La3FeAl2O9 (P4/mmm), -3% biaxial strain in the (001) plane / GGA-PBEsol / density of states within about 0.4 eV of the Fermi level 0.152 states/eV per atom / spin polarisation near the Fermi level -42.82 % / mean in-plane stress, positive in tension -14.56 GPa
InGaAl2N4 (P-42m) / PET-OMAD-S (machine-learned potential) / volume 11.9 Å³ per atom
orthorhombic TaSi₂C₃ (No. 44) / rev-vdW-DF2 / energy of formation 0.28 eV per atom
rhombohedral GaBP₂ (No. 160) / SevenNet-0 (machine-learned potential) / volume 15.6 Å³ per atom
La2Cu9Ni3As7 (P-6) / GGA-PBE / largest spin moment on one atom 0.000 μB
rhombohedral Li₂TaNbO₆ (No. 146) / SevenNet-0 (machine-learned potential) / volume 11.0 Å³ per atom
orthorhombic Rb₂Ca₂Cl₅Br (No. 65) / GGA-PBEsol / lowest optical phonon at the zone centre (negative if imaginary) -42.26 cm⁻¹ / mean electronic relative permittivity 2.754 / long-wavelength refractive index (mean over directions) 1.659
hexagonal Pt₆Ge₂Si (No. 189), +1% strain applied along the [11̄00] axis / LDA / density of states within about 0.2 eV of the Fermi level 0.207 states/eV per atom / energy relative to the unstrained cell 0.450 meV/atom / uniaxial stress, positive in tension 0.974 GPa
cubic Sn₃N₄ (No. 220) / PET-OMat-S+D3(BJ) (machine-learned potential) / shear modulus (Hill average) 31.24 GPa / Young's modulus (Hill average) 81.67 GPa / elastic constant C11 81.09 GPa / elastic constant C12 65.37 GPa / elastic constant C44 70.83 GPa [lab value: Sn3N4 (γ, spinel, Fd-3m): shear modulus 64 GPa (nanoindentation)]
monoclinic Cs₂FeGaS₄ (No. 5), -1.5% equibiaxial strain in (001) / SevenNet-l3i5 (machine-learned potential) / volume 31.4 Å³ per atom
trigonal Ni₃AgIn₆ (No. 156) / GGA-PBEsol / density of states within about 0.2 eV of the Fermi level 0.255 states/eV per atom
monoclinic Pb₄SnS₂Te₃ (No. 12), +1% equibiaxial strain in (001) / r²SCAN / theoretical smallest direct gap 0.344 eV
rhombohedral TiCo₃O₆ (No. 146) / MACE-MPA-0 (machine-learned potential) / volume 10.1 Å³ per atom
monoclinic GeSi₉C₄ (No. 8), +1.5% equibiaxial strain in (100) / AM05 / theoretical band gap 0.00 eV
monoclinic Cd₄SSe₂Te (No. 6) / PBE+rVV10L (remark: doubtful: it includes the strain energy of another functional's geometry) / energy of formation -0.52 eV per atom
rhombohedral ScGaO₃ (No. 161), under an applied pressure of 10 GPa / GGA-PBE / volume 10.4 Å³ per atom